- monoclinic HfO₂ in P2₁/c, #14, pair made of a tungsten atom occupying a hafnium lattice site and a barium atom occupying a hafnium lattice site, charge -1, spin 1/2, about C1 symmetry, nucleus: Ba with 8 O at 2.36 to 3.36 Å, part of the defect, 3.69 Å from the atom with the most spin: DD-PBE0 on HSE06 geometries (remark: the isotropic part lacks core polarization) isotropic ¹³⁷Ba hyperfine coupling a -2.69 MHz, axial ¹³⁷Ba hyperfine coupling b (A∥ = a + 2b) -0.82 MHz